Computed values

Task: estimate the LDA result for PtK₂Te₂ (space group Cmc2₁) (remark: doubtful: it includes the strain energy of another functional's geometry).
Answer: formation energy per atom -0.78 eV atom⁻¹

Task: estimate the vdW-DF-C09 result for LaLuO₂ (space group R-3m) (remark: doubtful: it includes the strain energy of another functional's geometry).
Answer: formation energy per atom -3.19 eV atom⁻¹